First-principles data

V2TcRu [Fm-3m] was studied in DFT (PBEsol), where its room-temperature resistivity equals 34.6 μΩ cm. Within DD-RSH-CAM with spin-orbit coupling, SrLa4Ti4O15 [P3c1] is found to have a calculated minimum direct energy gap less the fundamental gap with the dielectric-dependent range-separated hybrid DD-RSH-CAM of 0.03 eV.